First-principles data

| formula | space group | case | theory | remark | result |
|---|---|---|---|---|---|
| wurtzite ZnO alloyed with Mg at 25% of the cation sites | - | unstressed, disorder represented by a single Zn36Mg12O48 quasirandom cell | HSE06 | not checked against measurements | static permittivity perpendicular to c (at fixed strain) 7.30; static permittivity along c (at fixed strain) 8.29 |
| P substituting for Cu at the (112)[1-10] symmetric tilt grain boundary in θ-CuAl2 | - | one solute atom per 0.83 nm² | r2SCAN | not checked against measurements | segregation energy from a substitutional site in bulk CuAl2 (negative if bound) (most stable site) -0.15 eV |
| a free-standing (111) film of 5 cation layers cut from polar orthorhombic (Pca21) Hf0.5Zr0.5O2 | - | polar axis c, Hf and Zr in alternate planes, 1×2 cell, with 1 × (F⁻ added on the positive face and O replaced by F on the negative face) per 91 Å² cell | LDA on r2SCAN+rVV10 geometries | not checked against measurements | energy of the crystal that it was cut from relative to the bulk monoclinic (P21/c) phase 43.3 meV per cation; vacuum level at the polarization's positive face minus that at its negative face -0.54 eV |
| Ge–Nb pair (neutral atoms, isolated) | - | collision: head-on, energy: CM frame, electronic state: lowest found | scalar-relativistic r2SCAN | not checked against measurements | distance of closest approach (at 1000 eV) 0.616 Å; distance of closest approach (at 3000 eV) 0.4384 Å |
| wurtzite GaN with substitutional Mg on 18.8% of cations, charge-compensated by N vacancies on 6.25% of the N sublattice | - | unstressed, disorder represented by a single Ga39Mg9N45 quasirandom cell | HSE06 | not checked against measurements | longitudinal sound speed along c at open circuit 7.68 km/s |
| the reaction Hf(N(CH3)2)N* → HfN* + N(CH3)2* on Hf/N-terminated HfN(100) | - | - | optB88-vdW//rev-vdW-DF2 | this method puts whole depositions too far uphill; the program warned about an electronic state | reaction energy (each species adsorbed separately) 0.58 eV |
| coherent epitaxial Ru film on Cu(111) | - | 3 atomic layers thick | r2SCAN+rVV10 | - | work function 5.38 eV; shortest distance from the first layer to substrate Cu 2.66 Å; Bader charge per atom of the first layer -0.03 e; magnitude of the top layer's Hirshfeld spin moment per atom 0.00 μB; top layer's d-band centre relative to the Fermi level -1.84 eV |
| MoOI3 adsorbed on Si-precovered Mo(110) with 14.3 Si atoms per nm² | - | simulation cell of 1.12 nm² in the surface plane | rev-vdW-DF2 | this method missed its lab check on clean surfaces; an adsorbed state may be short-lived | change in adsorption energy from the clean surface (positive if weaker) 3.81 eV |
| vapor-phase ligand metathesis of CrO2Cl2 with BH3 giving CrH(O)2Cl and BH2Cl | - | - | ωB97X-D3(BJ) | a species has a lower, rearranged form | reaction entropy at 298 K and 1 bar 25.4 J/(mol K); zero-point contribution to the reaction enthalpy 1.1 kJ/mol |
| •Si≡N3 defect near the interface of Si3N4 on polar-face GaN | - | 5.1 Å into the amorphous Si3N4 from interface 2, the N face, (000-1), of GaN against Si3N4, total charge 0, reaction: among the atoms of Si-H + NH3, a step that breaks Si-H, Si-H and N-H and forms Si-H, Si-H and H-N | r2SCAN + harmonic transition-state theory | one path at one site in one model; a more direct path may be much lower; only H's modes are counted, with one too many at the saddle; no tunnelling; not checked against measurements | kinetic isotope effect on the forward rate, hydrogen over deuterium (at 125 °C) 1.7; kinetic isotope effect on the forward rate, hydrogen over deuterium (at 400 °C) 1.2; kinetic isotope effect on the reverse rate, hydrogen over deuterium (at 125 °C) 1.7; kinetic isotope effect on the reverse rate, hydrogen over deuterium (at 400 °C) 1.2 |
| diamond cubic Si | Fd-3m, #227 | (Ge(Si)–H(i)) defect complex, charge 0, spin 1/2, about C3v symmetry, nucleus: Si with 4 Si at 2.34 to 2.36 Å, 5.66 Å from the atom with the most spin, mean of 3 alike | HSE06 | this charge is never the stable one; probably depends on the cell's size; the isotropic part lacks core polarization | principal ²⁹Si hyperfine value (smallest in size) -29.1 MHz; principal ²⁹Si hyperfine value (middle in size) -29.6 MHz; principal ²⁹Si hyperfine value (largest in size) -32.4 MHz |
| bcc W(100) with one adsorbed Ti atom per cell | - | 161 Å² surface cell | r2SCAN | the bare face reconstructs in this cell | mean W-Ti bond length between added atoms and the substrate 2.73 Å |
| InGaZnO4 quenched into the amorphous state at 3 K ps⁻¹ | - | O atom (bonded to 2 In and 1 Ga; to 2 In, 1 Ga and 1 Zn without the defect; 2.42 Å from the defect) at an O vacancy holding one H (charge -1; as H on metal; the missing O was bonded to 3 In; nearest metals In at 1.6 Å, In at 2.1 Å, In at 2.2 Å, Ga at 2.9 Å and Ga at 3.5 Å) | r2SCAN | not checked against measurements; a learned potential made the glass; metals trap two of the electrons, and in HSE06 such forms are almost never as stable as charge +1; without the cell's charged background, about 0.2 eV higher per unit of positive charge; with the core hole its sign may differ | initial-state O 1s binding-energy shift (relative to its element's mean in the defect-free film) -0.27 eV; initial-state O 1s binding-energy shift (relative to the same atom without the defect) -0.17 eV |
| gas-phase reaction BiMe2(OiPr) → BiMe2 + OiPr | - | - | r2SCAN-D4//PBE0-D3(BJ) | not checked against measurements | bond dissociation enthalpy at 298 K 243.0 kJ/mol |
| ML WS2 atop polar ML CuBiP2S6 | - | cells: 2×2 on 1×1, polar layer: strained to match, dipole toward WS2, Cu side at the interface | r2SCAN+rVV10 | not checked against measurements | valence band edge of WS2 relative to the vacuum below the polar layer -6.100 eV; conduction band edge of WS2 relative to the vacuum below the polar layer -4.237 eV |
| antiparallel ZrS2/H-MoTe2 heterobilayer with AbA AcB stacking (ZrS2 on top) | - | stacking written from the bottom layer up, anion sites capitalized, lattice mismatch fully accommodated by strain | r2SCAN+rVV10 | not checked against measurements; rough, as the gap is nearly or fully closed | energy relative to AbA BaC stacking 67.57 meV per unit cell; interlayer spacing between the facing atomic planes 3.836 Å; electrostatic potential step (vacuum above minus below) -282.9 mV |